Simulation summary

orthorhombic V$_{2}$W$_{3}$C$_{5}$ [#38] by r2SCAN+D3(BJ) -> E$_{form}$ -0.19 eV per atom
B2NP [P-4m2] by DFT-r2SCAN -> E$_{form}$ -0.36 eV per atom
rhombohedral CdGeBr$_{6}$ [#148] by SevenNet-l3i5 (machine-learned potential) -> E$_{form}$ -0.62 eV per atom
VPd2Ag [P4/mmm] by PET-OMAD-S (machine-learned potential) -> E$_{form}$ -0.18 eV per atom
Sc2Pd2AgAu [Amm2] by WC -> E$_{form}$ -0.74 eV per atom
orthorhombic Mg$_{2}$Cd$_{2}$ZnSe$_{5}$ [#44] by r2SCAN+rVV10 -> E$_{form}$ -1.02 eV per atom
CsKCa2Sb2 [P4mm] by DFT-r2SCAN -> E$_{form}$ -0.99 eV per atom
monoclinic LuScAu$_{2}$O$_{6}$ [#10] by DFT-PBEsol -> E$_{form}$ -1.82 eV per atom
cubic K$_{2}$SBr$_{6}$ [#225] by WC -> E$_{form}$ -0.95 eV per atom
trigonal Hg$_{2}$Zn$_{6}$S$_{5}$Se$_{3}$ [#156] by DFT-PBEsol -> E$_{form}$ -0.60 eV per atom
hexagonal TaZrN$_{2}$ [#189] by PET-OMAD-S (machine-learned potential) -> E$_{form}$ -1.47 eV per atom
tetragonal CaZnBi [#139] by DFT-r2SCAN -> E$_{form}$ -0.45 eV per atom
orthorhombic K$_{2}$CaCdBiSb [#24] by DFT-PBEsol -> E$_{form}$ -0.60 eV per atom
monoclinic Zr$_{2}$SSe$_{3}$ [#12] by DFT (LDA) (remark: doubtful: it includes the strain energy of another functional's geometry) -> E$_{form}$ -1.47 eV per atom
Zr5Te [C2/m] by DFT-HSE06 (remark: doubtful: it relaxed to a cell whose proportions differ from the given one's by over 8%) -> E$_{form}$ -0.26 eV per atom
monoclinic Sc$_{3}$BiSe$_{4}$Cl$_{4}$ [#8] by r2SCAN+D3(BJ)-ATM -> E$_{form}$ -1.81 eV per atom